First-principles data

## gas-phase ion-pair formation e⁻ + WO2Et2 → WO2Et⁻ (rearranged) + C2H5⁺ + e⁻
CCSD(T)//ωB97X-D3(BJ) results
remark: not checked against measurements
thermochemical reaction threshold ΔE(0 K): 8.23 eV

## gas-phase dissociative ionization e⁻ + CoCp(CO)(SMe2) → CoCp(SMe2) + CO⁺ + 2 e⁻
PBE0-D3(BJ)//ωB97X-D3(BJ) results
remark: not checked against measurements; a ground state's spin is unsure
thermochemical reaction threshold ΔE(0 K): 15.26 eV

## gas-phase ion-pair formation e⁻ + Mo(NMe2) → Mo⁻ + NMe2⁺ (rearranged) + e⁻
ωB97M-V//ωB97X-D3(BJ) results
remark: not checked against measurements
thermochemical reaction threshold ΔE(0 K): 7.32 eV

## gas-phase ion-pair formation e⁻ + GaH2(NMe2) → GaH2⁻ + NMe2⁺ (rearranged) + e⁻
CCSD(T)//ωB97X-D3(BJ) results
remark: not checked against measurements
thermochemical reaction threshold ΔE(0 K): 8.11 eV